DFT results

Formula & Symmetry & Theory & Remark & CBM effective mass [m_0] \\
\hline
RbKSeS & P3m1 & SCAN & - & 0.39 \\
Zn$_{2}$Cd$_{2}$SeS$_{2}$Te & Cm & HISS & - & 0.18 \\
Ca2CdI5Br & Cm & HLE17 & doubtful & 0.59 \\
YScNb2O8 & P2 & TASK & - & 2.25 \\